Task: estimate the optB86b-vdW result for the (001) surface of Zn2ZrF8 [C2/m] (12.8 Å film).
Answer: ionization energy 8.47 eV

Task: estimate the PBEsol result for LuO3Y (0001) [R-3, No. 148] (14.9 Å thick layer).
Answer: ionization energy 3.35 eV

Q: What does PBEsol give for Mn8Si (110) [I4/mmm, No. 139] (5.2 Å thick layer) (remark: doubtful)?
A: The theoretical band gap is 0.00 eV.

Q: What does HLE16 give for Br4Cl2ReTl2 (001) [C2/m, No. 12] (17.7 Å thick layer) (remark: not the ground state)?
A: The electron affinity is 5.86 eV.

Q: What does rVV10 give for the (110) surface of RhAuCu2 [P4/mmm] (5.8 Å film) (remark: doubtful: it includes the strain energy of another functional's geometry)?
A: The surface energy is 1.66 J/m2.

Q: What does HISS give for the neutral Mg vacancy in GaMgPdRh [F-43m, No. 216] (supercell size: 32 atoms)?
A: The density of states within about 0.4 eV of the Fermi level is 0.202 states/eV per atom.

Task: estimate the r2SCAN result for a vanadium substitutional on Mo in MoPdTa2 [P4/mmm, No. 123] (1/8 substitution).
Answer: lattice constant a 3.248 Å, lattice constant c 6.265 Å, mean distance from the doped site to its 8 nearest neighbours 2.720 Å and change in volume per atom -0.410 %

Task: estimate the PET-OMat-S (machine-learned potential) result for PdSbSr [P-6m2, No. 187] (remark: without LO-TO splitting).
Answer: highest zone-center phonon frequency 180 cm-1

Task: estimate the r2SCAN result for the neutral Ge vacancy in GaGeMg2 [P21/m, No. 11] (32-atom host supercell, chemical potentials taken from the elemental phases).
Answer: formation energy 1.18 eV

Q: What does r2SCAN give for the neutral Zr vacancy in N3Y2Zr [I4/mmm, No. 139] (supercell size: 30 atoms)?
A: The density of states within about 0.4 eV of the Fermi level is 0.110 states/eV per atom.

Q: What does mBEEF give for O substituting for N (site 3 of 4) in In6N4PAs [P3m1] (1 in 12) (remark: doubtful: it includes the strain energy of another functional's geometry)?
A: The substitution energy is -2.59 eV.

Q: What does HSE06 give for the (100) surface of Ca3Ir2B [C2/c] (4.5 Å film) (remark: doubtful: it includes the strain energy of another functional's geometry)?
A: The surface energy is 0.94 J/m2.